Formula	Space group	Case	Method	Remark	Result
one Bi atom on free-standing monolayer 1T-ZrS2 with one S vacancy in the upper face	-	-	rev-vdW-DF2 on r²SCAN+rVV10 geometries	the same calculation in r2SCAN+rVV10 missed its lab check; may not be converged	depth of the deepest binding site below the free-atom energy (positive if bound) 2.63 eV; relative energy of the permeation transition state (reference: isolated atom) 0.84 eV; energy of the lowest-energy site referenced to the adatom on the pristine sheet -1.60 eV; saddle-point energy for permeation through the sheet, relative to an adatom on the pristine sheet 1.86 eV
Cu	Fm-3m	W-Cl pair (W on Cu's site and Cl on Cu's site), 108-site supercell, 3.96 Å apart, on lattice sites 3.57 Å apart, sharing no host neighbours	PBEsol on rescaled r²SCAN geometries	the same calculation in r2SCAN missed its lab check on indium's pairs in Cu and Ag	binding energy Eb (positive values indicate an attractive interaction) -0.098 eV
V adatom on free-standing 1H-WS₂ monolayer with a W monovacancy	-	-	HSE06+rVV10 on r²SCAN+rVV10 geometries	the same calculation in r2SCAN+rVV10 missed its lab check	depth of the deepest binding site below the free-atom energy (positive if bound) 11.63 eV; relative energy of the permeation transition state (reference: isolated atom) -5.64 eV; energy of the lowest-energy site referenced to the adatom on the pristine sheet -10.11 eV; saddle-point energy for permeation through the sheet, relative to an adatom on the pristine sheet -4.12 eV
single Pd atom on suspended 1H-MoS₂ monolayer with three S-column vacancies surrounding a single ring	-	-	RPBE on r²SCAN+rVV10 geometries	the same calculation in r2SCAN+rVV10 missed its lab check	depth of the deepest binding site below the free-atom energy (positive if bound) 3.65 eV; relative energy of the permeation transition state (reference: isolated atom) -1.64 eV; energy of the lowest-energy site referenced to the adatom on the pristine sheet -2.12 eV; saddle-point energy for permeation through the sheet, relative to an adatom on the pristine sheet -0.11 eV